{"formula": "shorted FeCAP made of (001)-oriented Pca21 HfO₂ and Mo(110) electrodes", "case": "8 cation planes thick, bcc Mo strained to fit the film, abrupt single-domain model, polarization counted from cubic fluorite, with 1/2 H added for each outermost cation at its top interface, polarized away from the top interface, at the interface that the polarization points away from", "xc": "r2SCAN+rVV10", "remark": "not checked against measurements", "areal density of contacts from the film's H to the electrode's Mo [per nm²]": 8.9, "shortest length of contacts from the film's H to the electrode's Mo [Å]": 1.85, "mean length of contacts from the film's H to the electrode's Mo [Å]": 1.98, "areal density of contacts from the film's O to the electrode's Mo [per nm²]": 17.8, "shortest length of contacts from the film's O to the electrode's Mo [Å]": 2.10, "mean length of contacts from the film's O to the electrode's Mo [Å]": 2.19}